| formula | space group | system | functional | remark | calculated electronic band gap [eV] | measured |
|---|---|---|---|---|---|---|
| KNbO3 | Pm-3m | -1% uniaxial strain along [001] | hybrid DFT (HSE06) | - | 2.84 | - |
| PbHg5S2Te4 | P3m1 | - | SG4 | - | 0.00 | - |
| Ta5Al | C2/m | - | hybrid DFT (HSE06) | - | 0.00 | - |
| TeSe3O | P1 | -1.5% biaxial strain in the (001) plane | hybrid DFT (HSE06) | - | 1.67 | - |
| YNi2P2 | P4/nmm | on the lattice of YIr2P2 | hybrid DFT (HSE06) | - | 0.00 | - |
| CsAg2OCl | P4/mmm | on the lattice of CsK2OCl | DFT (r2SCAN) | - | 0.00 | - |
| CaGeTe2 | Fd-3m | - | DFT (LDA) | - | 1.77 | - |
| chalcopyrite AgGaS2 | I-42d | +0.8% biaxial strain in the (110) plane | hybrid DFT (HSE06) | - | 2.24 | unstrained AgGaS2 (I-42d): band gap 2.67 eV |
| CrB-type ScSi | - | +2% biaxial strain in the (100) plane | DFT (LDA) | - | 0.00 | unstrained ScSi (Cmcm): band gap 0 eV (metallic, no gap) |
| V3WCo2Ge3 | Amm2 | - | HISS | - | 0.00 | - |
| A15 Ta3Au | Pm-3n | +2.4% uniaxial strain along [110] | hybrid DFT (HSE06) | - | 0.00 | unstrained Ta3Au (A15, Pm-3n): band gap 0 eV (a metal, no gap) |
| RbCrTe2O8 | P-3 | - | mBJ | - | 3.44 | - |
| HgSb2SeSCl2 | Cm | +2% biaxial strain in the (100) plane | evGW0@r2SCAN | - | 2.37 | - |
| CuCoPtPd | Pmmm | - | DFT-PBEsol | - | 0.00 | - |
| GeSn3TeSe3 | Amm2 | - | hybrid DFT (HSE06) | - | 0.00 | - |
| ZrPt2S4Te2 | C2/m | - | rev-vdW-DF2 | doubtful: the gap is so narrow that the bands may be crossed or inverted | 0.13 | - |
| Tl4SSe | C2/m | -1.6% biaxial strain in the (010) plane | DFT (LDA) | - | 0.00 | - |
| Zn3Al2O6 | R3m | - | hybrid DFT (HSE06) | - | 3.47 | - |
| YSc2GaN4 | Cm | - | hybrid DFT (HSE06) | - | 1.71 | - |
| BiSbO2Se | Cmmm | -0.75% biaxial strain in the (001) plane | B3PW91 | - | 0.92 | - |
| Li2CaNb2O7 | I4/mmm | - | TASK | - | 2.45 | - |
| KNaCdSnS4 | I-4 | I-4 order with 33% unlike pairs | hybrid DFT (HSE06) | - | 1.24 | - |
| CrPt5 | P4/mmm | +0.5% biaxial strain in the (001) plane | DFT-PBEsol | - | 0.00 | - |
| In4Sb3PS4 | Cm | - | hybrid DFT (HSE06) | - | 0.00 | - |